Calculated properties

r²SCAN gives MgPtTe (space group F-43m) an intensity reflection coefficient at 450 nm of 37 %, an intensity reflection coefficient at 550 nm of 35 %, an intensity reflection coefficient at 633 nm of 35 % and an intensity reflection coefficient at 650 nm of 35 %.
r2SCAN shifted to the HSE06 gap gives K$_{2}$Cr$_{2}$TiS$_{6}$ (space group C2/m) a refractive index at 589 nm normal to the ab plane of 2.52, a real part of the refractive index at 589 nm with the electric field 28° off the a axis of 4.21 and a refractive index n at 28° from [010] (λ = 589 nm) of 4.73.
r²SCAN predicts that NbRuIrPt (space group Pmmm) has an intensity reflection coefficient at 450 nm of 65 %, an intensity reflection coefficient at 550 nm of 64 %, an intensity reflection coefficient at 633 nm of 64 % and an intensity reflection coefficient at 650 nm of 64 %.
r2SCAN+rVV10 shifted to the HSE06 gap gives Rb$_{2}$BaZn$_{2}$S$_{4}$ (space group C2/m) a threshold energy for direct absorption of 1 per micrometer of 3.33 eV, a calculated onset energy in excess of the band gap E$_{g}$ of 0.28 eV, a threshold energy for direct absorption of 10 per micrometer of 4.25 eV, a coefficient of direct absorption for 589 nm light of 0.00 per μm and a photovoltaic efficiency limit of a 0.5 μm film from direct optical transitions of 2.2 %.
r²SCAN gives Cs$_{2}$AgAu (space group Amm2) an Im ε$_{inter}$ at ħω = 3 eV of 3.7 and an Im ε$_{inter}$ at ħω = 5 eV of 3.2.
r2SCAN+U gives RbNaNpCl$_{5}$ (space group C2/c) an average Bader charge of Rb of 0.90 e, an average Bader charge of Na of 0.89 e, an average Bader charge of Np of 2.12 e and an average Bader charge of Cl of -0.78 e.
r²SCAN gives RaYb2F8 (space group C2/m) a cohesive energy of 5.31 eV per atom, a density ρ of 7.79 g/cm^3 and a formation enthalpy with spin-orbit coupling of -4.186 eV per atom.
r²SCAN predicts that Ba2Yb(BO3)2Cl (space group P21/m) has an electron effective mass along a of 8.1 m0 and an electron effective mass along [010] of 9.5 m0.